First-principles data

Mn5Si3-type Zr5Si3 in P63/mcm, Ca substituting for Zr (8-fold site), 5% Ca / PBEsol / average DOS within approximately ±0.4 eV of the Fermi level: 0.552 states/eV per atom
yttrium fluoride in P3̄c1, (0001) face, 6.9 Å thick film / HSE06 / calculated minimum direct band gap: 9.168 eV
V₆Ga₂CN in C2/m / r2SCAN / density: 6.578 g cm⁻³ / mean NN distance: 2.111 Å / a-axis lattice constant: 10.17 Å / lattice parameter b: 2.965 Å / length of lattice vector c: 7.890 Å / angle β between the conventional lattice vectors a and c: 90.42 deg
MoWNi₈ in P2/m / r²SCAN+rVV10 (remark: doubtful: it includes the strain energy of another functional's geometry) / ΔE_mix vs. R3̄m MoNi₄ and R3̄m WNi₄: 0.541 meV atom⁻¹